According to r²SCAN+D3(BJ), HfZr4PtS12 (space group C2/m) has an alloy formation enthalpy from the P$\bar{3}$1m parent compounds Zr$_2$PtS$_6$ and HfZr$_2$S$_6$ of 4.645 meV per atom.